DFT results

Compound & Symmetry & Method & Compliances at 0 K (S11 + S12) [1/TPa] & Compliances at 0 K (S13) [1/TPa] & Compliances at 0 K (S33) [1/TPa] \\
\hline
Ba$_2$Nb$_5$O$_9$ & P4/mmm & r²SCAN & 2.32 & -0.76 & 3.75 \\